First-principles data

## Y2GeO5 (yttrium oxyorthogermanate) (space group C2/c)
r2SCAN meta-GGA results
net magnetic moment μ: 0.0 μ_B/atom

## ScWO4 (space group P2/c)
r2SCAN+U results
net magnetic moment μ: 0.0 μ_B/atom

## BaSrO2 (space group R-3m)
vdW-DF3-opt2 results
net magnetic moment μ: 0.0 μ_B/atom

## Hf3AlN (space group Cmcm)
r2SCAN+rVV10 results
net magnetic moment μ: 0.0 μ_B/atom

## Ta4C2N (space group R-3m)
r2SCAN meta-GGA results
net magnetic moment μ: 0.0 μ_B/atom

## Ti3PbC (space group Pm-3m)
DFT-LDA results
net magnetic moment μ: 0.0 μ_B/atom

## Co3NiAlGe3 (space group R3)
r2SCAN meta-GGA results
net magnetic moment μ: 0.0 μ_B/atom

## SrMgBi2 (space group I4/mmm)
r2SCAN meta-GGA results
net magnetic moment μ: 0.0 μ_B/atom

## InO (indium monoxide) (space group I4/mmm)
r2SCAN+rVV10 results
net magnetic moment μ: 0.0 μ_B/atom

## SnP2Se6 (space group R3)
HSE06 hybrid DFT results
net magnetic moment μ: 0.0 μ_B/atom

## Nb4NiGe (space group P4/mcc)
r2SCAN meta-GGA results
net magnetic moment μ: 0.0 μ_B/atom

## Fe6Ge2B (space group P-62m)
r2SCAN meta-GGA results
net magnetic moment μ: 1.5 μ_B/atom

## BiNiO4 (space group I41md)
r2SCAN+U results
net magnetic moment μ: 0.2 μ_B/atom

## ErOsGa3 (space group Pm-3m)
r2SCAN meta-GGA results
remark: 4f moments left out
net magnetic moment μ: 0.0 μ_B/atom

## Lu3Pt2Ga9 (space group Immm)
r2SCAN meta-GGA results
net magnetic moment μ: 0.0 μ_B/atom

## CaPd2Ge2 (space group I4/mmm)
r2SCAN meta-GGA results
net magnetic moment μ: 0.0 μ_B/atom

## Cr6Re7 (space group R-3m)
r2SCAN meta-GGA results
net magnetic moment μ: 0.0 μ_B/atom

## MgHg3Se4 (space group P-43m)
r2SCAN+rVV10 results
net magnetic moment μ: 0.0 μ_B/atom

## Er4GaTe3 (space group Cmmm)
r2SCAN+rVV10 results
remark: 4f moments left out
net magnetic moment μ: 0.0 μ_B/atom

## ZnSn2 (space group I4/mcm)
r2SCAN+rVV10 results
net magnetic moment μ: 0.0 μ_B/atom

## BaCu2O2 (space group I4_1/amd)
r2SCAN+U+rVV10 results
net magnetic moment μ: 0.0 μ_B/atom

## ScMn6Sn4Ge2 (space group P6/mmm)
r2SCAN meta-GGA results
net magnetic moment μ: 0.0 μ_B/atom

## RhV2Se4 (space group C2/m)
r2SCAN meta-GGA results
net magnetic moment μ: 0.0 μ_B/atom

## LuPtAl (space group P-62m)
r2SCAN meta-GGA results
net magnetic moment μ: 0.0 μ_B/atom